Computed values

Task: estimate the ωB97M-V//ωB97X-D3(BJ) result for gaseous Zn(OiPr) (name: isopropoxozinc) (remark: the ion is at best metastable).
Answer: cation relaxation energy (E_relaxed − E_neutral geometry) -0.15 eV

Task: estimate the ωB97M-V//ωB97X-D3(BJ) result for gaseous IrCp(C4H6) (name: (butadiene)(cyclopentadienyl)iridium).
Answer: cation relaxation energy (E_relaxed − E_neutral geometry) -0.48 eV

Q: What does ωB97M-V//ωB97X-D3(BJ) give for gaseous InH(NH2)2 (name: diamidohydridoindium)?
A: The cation relaxation energy (E_relaxed − E_neutral geometry) is -0.52 eV.

Task: estimate the ωB97M-V//ωB97X-D3(BJ) result for gaseous CoCl2(OH) (name: dichloro(hydroxo)cobalt).
Answer: cation relaxation energy (E_rearranged − E_neutral geometry) -0.78 eV and ΔE for anion relaxation from the neutral equilibrium structure -0.33 eV